Simulation summary

Compound & Symmetry & System & Method & Result \\
\hline
orthorhombic silver chromium chloride (Ag$_3$CrCl$_8$) & C222 & - & r2SCAN+U+rVV10 & E$_f$ -0.81 eV atom⁻¹ \\
Sc2InSb & I-4m2 & - & r2SCAN meta-GGA & real part ε$_1$ of the complex permittivity for 633 nm light 3.5; optical dielectric constant (imaginary part, 633 nm) 22 \\
Ca3Pd7Zn2 & R-3m & - & r2SCAN meta-GGA & density of states at the Fermi level 0.36 per eV per atom \\
orthorhombic ordered Cd$_{0.5}$Zn$_{0.5}$S & Pmc2$_1$ & - & r2SCAN meta-GGA & hull distance 13 meV/atom; cohesive energy 3.00 eV atom⁻¹; mass per unit volume 4.50 g/cc \\
CuZn3Se4 & P-43m & - & HSE06 hybrid DFT & calculated electronic band gap 0.00 eV \\
C10H8B2N4F4 & C2/m & - & r2SCAN+rVV10 & C$_{44}$ 6.9 GPa; C$_{55}$ 6.5 GPa; C$_{66}$ 1.2 GPa; C$_{15}$ -2.3 GPa; C$_{25}$ -0.3 GPa; C$_{35}$ -7.0 GPa \\
Mg3In2Sn & Cmmm & - & r2SCAN meta-GGA & tin 5p occupation number per atom 3.4; band center ε_5p − E$_F$ of occupied Sn states -2.98 eV \\
SrNbSi2O7 & C2 & - & r2SCAN shifted to the HSE06 gap & long-wavelength refractive index 1.81; high-frequency dielectric constant ε$_∞$ 3.28; refractive index at 589 nm 1.89; optical birefringence (λ → ∞) 0.056; 589 nm birefringence 0.067; direct optical absorption onset E$_{onset}$ at 1 μm⁻¹ 2.39 eV \\
GaAlS2 & C2/c & - & HSE06 hybrid DFT & calculated electronic band gap 2.28 eV \\
monoclinic CmPN$_2$ & C2/c & - & r2SCAN meta-GGA & shortest P–N distance 1.60 Å; minimum Cm–N interatomic distance 2.44 Å \\
Rb6AlAs3 & P21/m & - & r2SCAN+rVV10 & hull distance 0.0 meV/atom; cohesive energy 2.38 eV atom⁻¹; mass per unit volume 3.75 g/cc \\
monoclinic Sc$_8$Pd$_2$Pt intermetallic & C2/m & - & r2SCAN meta-GGA & density of states at the Fermi energy including spin-orbit interaction 0.70 per eV per atom \\
monoclinic Ti$_2$Nb intermetallic & P2$_1$/m & - & r2SCAN meta-GGA & ω$_p$ 2.03 eV; root-mean-square Fermi velocity 1.56 ×10⁵ m/s; ρ·λ 21.0 ×10⁻¹⁶ Ω m²; min. plasma freq. 1.83 eV; highest plasma frequency ω$_p$ in any direction 2.24 eV; ρ × λ (best axis) 17.5 ×10⁻¹⁶ Ω m² \\
RbSeF5 & Pnma & - & r2SCAN shifted to the HSE06 gap & direct optical absorption onset E$_{onset}$ at 1 μm⁻¹ 6.41 eV; calculated E$_{onset}$ − E$_g$ 0.13 eV; direct optical absorption onset E$_{onset}$ at 10 μm⁻¹ 6.87 eV; direct absorption coefficient at 589 nm 0.00 per μm; η$_{max}$ of an ideal 0.5 μm thick solar cell (direct transitions only) 0.0 % \\
orthorhombic Ba$_3$Pt$_3$Zn intermetallic & Cmcm & - & r2SCAN meta-GGA & spectral position of the reflectivity minimum 600 nm; R at the reflectance dip 39 % \\
rhombohedral LuCo(CO$_3$)$_2$ & R$\bar{3}$ & - & r2SCAN+U & magnetic moment 0.00 Bohr magnetons per atom \\
monoclinic La$_3$Pd$_3$Au intermetallic & C2/m & - & r2SCAN meta-GGA & ρλ along the worst axis 19.6 ×10⁻¹⁶ Ω m² \\
La4BiSbS2 & P2/m & - & r2SCAN+rVV10 & orbital-resolved DOS at E$_F$ for S 3p (eV⁻¹ per S atom) 0.051 \\
orthorhombic Ta$_{14}$NbIr intermetallic & Cmmm & - & r2SCAN meta-GGA & density of states at the Fermi level 0.98 per eV per atom \\
V2Ru3Pd3 & Pmmm & 99Ru Mössbauer spectrum & r2SCAN meta-GGA & ⟨δ⟩ relative to Ru metal -0.06 mm/s \\
BaSr2LaPd & P4/mmm & - & r2SCAN meta-GGA & orbital-resolved DOS at E$_F$ for Ba 5d (eV⁻¹ per Ba atom) 1.04; orbital-resolved DOS at E$_F$ for Sr 4d (eV⁻¹ per Sr atom) 0.53; orbital-resolved DOS at E$_F$ for La 5d (eV⁻¹ per La atom) 1.16; orbital-resolved DOS at E$_F$ for La 4f (eV⁻¹ per La atom) 0.092; orbital-resolved DOS at E$_F$ for Pd 4d (eV⁻¹ per Pd atom) 0.076 \\
orthorhombic Sc$_2$PdAgGa$_4$ intermetallic & Amm2 & - & r2SCAN meta-GGA & CIELAB lightness L* 79; CIELAB a* (+ red, − green) 0.00; b* (CIELAB color) 3; chroma in the CIE L*a*b* colour space 3 \\
orthorhombic Ti$_5$AuZn$_6$ intermetallic & Immm & - & r2SCAN meta-GGA & θ$_{CW}$ 172 K \\
monoclinic YMgAu$_4$ intermetallic & C2/m & - & r2SCAN meta-GGA & density of states at the Fermi level 0.37 per eV per atom \\